DFT results

DFT-r2SCAN predicts that Mg₂Pd₄PbSi in R-3m has a width of the hyperbolic range of photon energy of 0.00 eV, a chroma C* of 11, a lightness L* of 71, a redness a* of 11, a yellowness b* of 3 and a least plasma energy over polarisations of 5.64 eV.
linear response in r²SCAN predicts that ScZrMoTc₃ in R3m has an electron-phonon coupling λ of 0.89.
DFT-r2SCAN predicts that Na₁₁Hg₂Cd₂ in P-3m1 has a share of sunlight that a flat surface absorbs of 20 %, a plasmonic quality −ε1/ε2 at 555 nm of 2.61, a reflectance at 555 nm of 81 %, a transmittance of daylight through a film 10 nm thick of 54 %, a contrast of the reflectance between polarisations at 555 nm of 8 points and a ratio of the second-greatest to the greatest of the three principal plasma energies of 1.
DFT-HSE06 gives MoTeSe in P-3m1 a computed least direct gap of 1.62 eV.